Task: estimate the r²SCAN+rVV10 result for TlSbSeS in P-1.
Answer: electron DOS mass m_de 1.0 m0, electron effective density of states (Nc) at 300 K 2.7e+19 cm⁻³, energy distance from the lowest conduction band to the next 0.35 eV, hole mass 0.53 m0, hole DOS effective mass 0.57 m0 and N_v at 300 K 1.1e+19 cm⁻³